{"compound": "hydrogen loss from EtCp on Ru(10-11) (EtCp_ad → cyclo[C(CH2CH2)CHCHCHCH]_ad + H_ad)", "method": "RPBE//rev-vdW-DF2", "transition-state energy relative to the adsorbed reactant [eV]": 0.64}
{"compound": "reaction MoCp(CO)2* → Mo(CO)2* + (Cp)* on Mo(110)", "method": "optB88-vdW//rev-vdW-DF2", "remark": "the same calculation in rev-vdW-DF2 missed its lab check; a much lower path may exist; DFT didn't follow the whole path", "transition-state energy relative to the adsorbed reactant [eV]": 1.77}